Computed values

When Mg$_2$V$_2$I$_3$Br$_5$ (space group Cm) is calculated with SCAN0 (remark: not the ground state; doubtful: it includes the strain energy of another functional's geometry), the ΔH$_{mix}$ relative to MgVI$_4$ (P2/m) and MgVBr$_4$ (P2/m) is 8.818 meV/atom.